compound	case	method	remark	Y 3d5/2 core-level binding energy (CLBE, from the surface's pre-adsorption vacuum level, aligned to one measured peak) [eV]
Y₂O₃(111) (bixbyite, fluorinated, bridging F at 3.1 nm⁻²)	surface Y atom (bonded to 5 O, and to F of the adsorbate; 1.5 Å below the adsorbate-free surface's top heavy atom) beside reacted hexafluoroacetylacetone (enol) (split into C5HF6O2 (on Y) and H (on O)), adsorbed at a surface density of 0.52 × 10¹⁴ per cm²	PBEsol ΔSCF on r²SCAN+rVV10 geometries	its lab check passed, but had no case like this; its calibration, in a metal, may not carry over; other products may be lower; less sure for a transition metal in a compound	161.23